[HSE06 on r2SCAN geometries] amorphous oxide of Ga and Zn in the atomic ratio 1:1, O atom (bonded to 3 Ga; to 2 Ga without the defect; 2.60 Å from the defect) at interstitial H (charge -1; as H on metal; nearest metals Ga at 1.5 Å, Zn at 2.1 Å, Ga at 2.7 Å, Zn at 2.9 Å and Ga at 3.1 Å) (remark: such values missed their lab check; a learned potential made the glass; usually not the lowest form at this charge; includes a lasting rearrangement of the glass; the sign means little, as η is near 1): ¹⁷O NMR quadrupolar coupling parameter C_Q = 3.72 MHz
[LAK on r2SCAN geometries] amorphous oxide with a metal composition of In:Ga:Zn = 5:1:6, O atom (bonded to 2 In and 2 Zn; 3.33 Å from the defect) (the lower in coupling of 2 such) at an O vacancy (charge +2; the missing O was bonded to 2 In and 2 Zn; nearest metals In at 2.2 Å, Zn at 2.5 Å, Zn at 2.5 Å, Zn at 2.9 Å and Zn at 3.2 Å) (remark: such values missed their lab check; a learned potential made the glass; includes a lasting rearrangement of the glass): ¹⁷O NMR quadrupolar coupling parameter C_Q = -2.27 MHz
[DFT (r2SCAN)] amorphous In-Ga oxide (In:Ga = 1:5), O atom (bonded to 3 Ga; 3.10 Å from the defect) at an O vacancy holding one H (charge -1; as H on metal; the missing O was bonded to 3 Ga; nearest metals Ga at 1.6 Å, Ga at 1.8 Å, Ga at 2.5 Å, Ga at 3.4 Å and Ga at 3.6 Å) (remark: such values missed their lab check; a learned potential made the glass; metals trap two of the electrons, and in HSE06 such forms are almost never as stable as charge +1): ¹⁷O NMR quadrupolar coupling parameter C_Q = 6.10 MHz, asymmetry parameter η of the electric field gradient tensor = 0.30
[HSE06 on r2SCAN geometries] amorphous oxide with a metal composition of In:Ga:Zn = 2:3:1, O atom (bonded to 1 In and 2 Ga; 2.65 Å from the defect) at interstitial H (charge -1; as H on metal; nearest metals Ga at 1.5 Å, Ga at 2.4 Å, Ga at 2.8 Å, Ga at 3.1 Å and Ga at 3.3 Å) (remark: such values missed their lab check; a learned potential made the glass; usually not the lowest form at this charge; includes a lasting rearrangement of the glass): ¹⁷O NMR quadrupolar coupling parameter C_Q = 4.90 MHz
[DFT (r2SCAN)] amorphous oxide with a metal composition of In:Ga:Zn = 1:4:1, O atom (bonded to 1 In and 3 Ga at 1.89 to 2.21 Å), defect-free, melt-quenched sample 8 (remark: such values missed their lab check; a learned potential made the glass): ¹⁷O NMR quadrupolar coupling parameter C_Q = -2.11 MHz, asymmetry parameter η of the electric field gradient tensor = 0.32
[DFT (r2SCAN)] amorphous oxide of In and Zn in the atomic ratio 1:5, O atom (bonded to 4 Zn at 1.97 to 2.00 Å), defect-free, melt-quenched sample 5 (remark: such values missed their lab check; a learned potential made the glass; the sign means little, as η is near 1): ¹⁷O NMR quadrupolar coupling parameter C_Q = 2.14 MHz, asymmetry parameter η of the electric field gradient tensor = 0.95
[LAK on r2SCAN geometries] amorphous oxide of Ga and Zn in the atomic ratio 1:5, O atom (bonded to 4 Zn; 3.00 Å from the defect) at an O vacancy holding one H (charge +1; as H on metal; the missing O was bonded to 1 Ga and 2 Zn; nearest metals Ga at 1.8 Å, Zn at 1.9 Å, Zn at 2.4 Å, Zn at 3.3 Å and Zn at 3.6 Å) (remark: such values missed their lab check; a learned potential made the glass): ¹⁷O NMR quadrupolar coupling parameter C_Q = 3.29 MHz
[DFT (r2SCAN)] amorphous oxide of In and Ga in the atomic ratio 1:1, O atom (bonded to 2 In and 2 Ga at 1.93 to 2.22 Å), defect-free, melt-quenched sample 6 (remark: such values missed their lab check; a learned potential made the glass; the sign means little, as η is near 1): ¹⁷O NMR quadrupolar coupling parameter C_Q = 1.86 MHz, asymmetry parameter η of the electric field gradient tensor = 0.92
[DFT (r2SCAN)] amorphous oxide of In and Zn in the atomic ratio 5:1, O atom (bonded to 2 In and 2 Zn; 2.88 Å from the defect) at interstitial H (charge -1; as a hydroxyl; nearest metals Zn at 2.2 Å, In at 2.4 Å, In at 2.5 Å, In at 2.7 Å and In at 3.1 Å) (remark: such values missed their lab check; a learned potential made the glass; the structure isn't a minimum in HSE06; it may ionize in a larger cell; metals trap two of the electrons, and in HSE06 such forms are almost never as stable as charge +1; includes a lasting rearrangement of the glass): ¹⁷O NMR quadrupolar coupling parameter C_Q = 1.76 MHz, asymmetry parameter η of the electric field gradient tensor = 0.31
[HSE06 on r2SCAN geometries] amorphous oxide with a metal composition of In:Ga:Zn = 1:3:6, O atom (bonded to 2 In and 2 Zn; 3.35 Å from the defect) at interstitial H (charge -1; as a hydroxyl; nearest metals Zn at 2.3 Å, Zn at 2.3 Å, Zn at 2.6 Å, Zn at 2.7 Å and In at 2.8 Å) (remark: such values missed their lab check; a learned potential made the glass; metals trap two of the electrons, and in HSE06 such forms are almost never as stable as charge +1): ¹⁷O NMR quadrupolar coupling parameter C_Q = -2.07 MHz
[DFT (r2SCAN)] amorphous In-Zn oxide (In:Zn = 1:2), O atom (neighbours Zn at 2.00 Å (which has 4 O), In at 2.12 Å (5 O), In at 2.17 Å (5 O), In at 2.42 Å (6 O); 2.68 Å from the defect) at an O vacancy (charge +2; the missing O was bonded to 2 In and 2 Zn; nearest metals Zn at 2.2 Å, Zn at 2.7 Å, In at 2.8 Å, In at 3.0 Å and Zn at 3.1 Å) (remark: such values missed their lab check; a learned potential made the glass; the sign means little, as η is near 1): ¹⁷O NMR quadrupolar coupling parameter C_Q = 2.67 MHz, asymmetry parameter η of the electric field gradient tensor = 0.97
[HSE06 on r2SCAN geometries] amorphous oxide of In and Ga in the atomic ratio 2:1, O atom (bonded to 2 In and 1 Ga; 3.98 Å from the defect) at interstitial H (charge -1; as H on metal; nearest metals In at 1.8 Å, In at 2.0 Å, In at 3.0 Å, In at 3.4 Å and Ga at 3.5 Å) (remark: such values missed their lab check; a learned potential made the glass; usually not the lowest form at this charge; includes a lasting rearrangement of the glass): ¹⁷O NMR quadrupolar coupling parameter C_Q = 6.04 MHz
[LAK on r2SCAN geometries] Ga2O3 in the amorphous phase, O atom (of a hydroxyl; neighbours Ga at 1.96 Å (which has 5 O), Ga at 1.97 Å (6 O), Ga at 2.33 Å (5 O); H at 0.966 Å; 0.97 Å from the defect) at interstitial H (charge -1; as a hydroxyl; nearest metals Ga at 2.5 Å, Ga at 2.6 Å, Ga at 2.9 Å, Ga at 3.2 Å and Ga at 3.2 Å) (remark: such values missed their lab check; a learned potential made the glass; it may ionize in a larger cell; metals trap two of the electrons): ¹⁷O NMR quadrupolar coupling parameter C_Q = -7.32 MHz, asymmetry parameter η of the electric field gradient tensor = 0.61
[LAK on r2SCAN geometries] amorphous oxide of Ga and Zn in the atomic ratio 2:1, O atom (bonded to 2 Ga and 1 Zn; 3.46 Å from the defect) at interstitial H (charge -1; as a hydroxyl; nearest metals Ga at 2.2 Å, Ga at 2.2 Å, Zn at 2.4 Å, Ga at 2.9 Å and Ga at 3.1 Å) (remark: such values missed their lab check; a learned potential made the glass; metals trap two of the electrons): ¹⁷O NMR quadrupolar coupling parameter C_Q = 4.58 MHz
[LAK on r2SCAN geometries] amorphous In-Ga-Zn oxide (In:Ga:Zn = 2:1:3), O atom (bonded to 3 In and 1 Ga; 3.38 Å from the defect) at an O vacancy holding one H (charge +1; as H on metal; the missing O was bonded to 1 Ga and 3 Zn; nearest metals Zn at 1.8 Å, Zn at 2.0 Å, Zn at 2.3 Å, Ga at 2.9 Å and Zn at 3.4 Å) (remark: such values missed their lab check; a learned potential made the glass): ¹⁷O NMR quadrupolar coupling parameter C_Q = -2.29 MHz
[LAK on r2SCAN geometries] a-InGaZnO4 at a low density of 4.75 g/cm³, O atom (bonded to 2 In and 1 Ga; 3.30 Å from the defect) (the higher in coupling of 2 such) at an O vacancy (charge 0; the missing O was bonded to 2 In and 1 Ga; nearest metals In at 1.5 Å, Ga at 1.7 Å, Zn at 2.5 Å, In at 2.7 Å and Ga at 3.0 Å) (remark: such values missed their lab check; a learned potential made the glass; includes a lasting rearrangement of the glass): ¹⁷O NMR quadrupolar coupling parameter C_Q = 4.63 MHz
[DFT (r2SCAN)] amorphous oxide with a metal composition of In:Ga:Zn = 1:3:2, O atom (bonded to 2 Ga and 2 Zn at 1.86 to 2.18 Å), defect-free, melt-quenched sample 6 (remark: such values missed their lab check; a learned potential made the glass): ¹⁷O NMR quadrupolar coupling parameter C_Q = -2.78 MHz, asymmetry parameter η of the electric field gradient tensor = 0.27
[LAK on r2SCAN geometries] amorphous oxide of Ga and Zn in the atomic ratio 5:1, O atom (bonded to 3 Ga; 3.62 Å from the defect) at interstitial H (charge -1; as a hydroxyl; nearest metals Ga at 2.5 Å, Ga at 2.5 Å, Ga at 2.5 Å, Zn at 2.6 Å and Ga at 3.2 Å) (remark: such values missed their lab check; a learned potential made the glass; metals trap two of the electrons): ¹⁷O NMR quadrupolar coupling parameter C_Q = 5.88 MHz
[LAK on r2SCAN geometries] amorphous oxide with a metal composition of In:Ga:Zn = 1:1:2, O atom (bonded to 2 In and 2 Zn; 3.61 Å from the defect) at interstitial H (charge -1; as a hydroxyl; nearest metals Zn at 2.4 Å, Zn at 2.4 Å, Zn at 2.5 Å, Zn at 2.8 Å and In at 2.9 Å) (remark: such values missed their lab check; a learned potential made the glass; it may ionize in a larger cell; metals trap two of the electrons, and in HSE06 such forms are almost never as stable as charge +1; includes a lasting rearrangement of the glass): ¹⁷O NMR quadrupolar coupling parameter C_Q = -2.44 MHz
[HSE06 on r2SCAN geometries] amorphous In-Zn oxide (In:Zn = 1:1), O atom (bonded to 3 In and 1 Zn at 2.00 to 2.31 Å), defect-free, quenched sample 6 (remark: such values missed their lab check; a learned potential made the glass; the sign means little, as η is near 1): ¹⁷O NMR quadrupolar coupling parameter C_Q = -3.15 MHz
[HSE06 on r2SCAN geometries] amorphous oxide with a metal composition of In:Ga:Zn = 1:1:4, O atom (bonded to 1 In, 1 Ga and 1 Zn at 1.82 to 2.10 Å), defect-free, melt-quenched sample 6 (remark: such values missed their lab check; a learned potential made the glass): ¹⁷O NMR quadrupolar coupling parameter C_Q = 5.88 MHz
[DFT (r2SCAN)] amorphous oxide of In and Ga in the atomic ratio 1:2, O atom (bonded to 1 In and 2 Ga; 3.43 Å from the defect) at interstitial H (charge +1; as a hydroxyl; nearest metals Ga at 2.5 Å, In at 2.6 Å, Ga at 2.7 Å, Ga at 2.8 Å and In at 3.2 Å) (remark: such values missed their lab check; a learned potential made the glass): ¹⁷O NMR quadrupolar coupling parameter C_Q = 5.42 MHz, asymmetry parameter η of the electric field gradient tensor = 0.13
[DFT (r2SCAN)] amorphous oxide with a metal composition of In:Ga:Zn = 4:1:1, O atom (bonded to 1 In and 3 Zn; 3.92 Å from the defect) at interstitial H (charge +1; as a hydroxyl; nearest metals In at 2.7 Å, Zn at 2.7 Å, Zn at 2.8 Å, In at 2.8 Å and In at 2.9 Å) (remark: such values missed their lab check; a learned potential made the glass): ¹⁷O NMR quadrupolar coupling parameter C_Q = 3.52 MHz, asymmetry parameter η of the electric field gradient tensor = 0.72
[LAK on r2SCAN geometries] amorphous In-Zn oxide (In:Zn = 2:1), O atom (bonded to 2 In and 1 Zn; 2.88 Å from the defect) at an O vacancy holding one H (charge +1; as H on metal; the missing O was bonded to 3 In and 1 Zn; nearest metals In at 1.9 Å, In at 2.3 Å, In at 2.3 Å, Zn at 2.7 Å and In at 3.3 Å) (remark: such values missed their lab check; a learned potential made the glass): ¹⁷O NMR quadrupolar coupling parameter C_Q = 3.66 MHz
[LAK on r2SCAN geometries] amorphous oxide with a metal composition of In:Ga:Zn = 3:2:1, O atom (bonded to 1 In, 1 Ga and 1 Zn; 3.12 Å from the defect) at an O vacancy (charge 0; the missing O was bonded to 1 In, 1 Ga and 1 Zn; nearest metals In at 1.8 Å, Ga at 2.5 Å, Zn at 2.6 Å, Zn at 2.7 Å and In at 3.3 Å) (remark: such values missed their lab check; a learned potential made the glass; it may ionize in a larger cell): ¹⁷O NMR quadrupolar coupling parameter C_Q = 5.25 MHz
[DFT (r2SCAN)] amorphous In-Ga-Zn oxide (In:Ga:Zn = 2:1:1), O atom (bonded to 3 In and 1 Zn at 2.00 to 2.28 Å), defect-free, quenched sample 8 (remark: such values missed their lab check; a learned potential made the glass): ¹⁷O NMR quadrupolar coupling parameter C_Q = 2.73 MHz, asymmetry parameter η of the electric field gradient tensor = 0.73
[HSE06 on r2SCAN geometries] amorphous In-Ga-Zn oxide (In:Ga:Zn = 3:1:1), O atom (bonded to 3 In; to 4 In without the defect; 2.84 Å from the defect) at an O vacancy with one H 3.9 Å away (charge +1; as H on metal; the missing O was bonded to 1 In and 3 Zn; the metals nearest to the vacant site are Zn at 2.0 Å, Zn at 2.1 Å, Zn at 2.4 Å, In at 2.5 Å and In at 3.0 Å) (remark: such values missed their lab check; a learned potential made the glass): ¹⁷O NMR quadrupolar coupling parameter C_Q = 4.89 MHz
[HSE06 on r2SCAN geometries] In2O3 in the amorphous phase, O atom (bonded to 3 In; 3.30 Å from the defect) at an O vacancy with one H 3.3 Å away (charge -1; as H on metal; the missing O was bonded to 3 In; the metals nearest to the vacant site are In at 1.4 Å, In at 1.9 Å, In at 2.3 Å, In at 3.1 Å and In at 3.8 Å) (remark: such values missed their lab check; a learned potential made the glass; metals trap two of the electrons, and in HSE06 such forms are almost never as stable as charge +1): ¹⁷O NMR quadrupolar coupling parameter C_Q = 5.09 MHz
[HSE06 on r2SCAN geometries] amorphous oxide with a metal composition of In:Ga:Zn = 1:2:1, O atom (bonded to 1 In, 1 Ga and 1 Zn; 2.92 Å from the defect) at an O vacancy holding two H (charge +2; as one H on metal and a hydroxyl; the missing O was bonded to 2 Ga and 1 Zn; nearest metals Ga at 1.7 Å, Zn at 2.1 Å, Ga at 2.9 Å, Ga at 3.1 Å and Zn at 3.3 Å) (remark: such values missed their lab check; a learned potential made the glass; includes a lasting rearrangement of the glass): ¹⁷O NMR quadrupolar coupling parameter C_Q = 5.64 MHz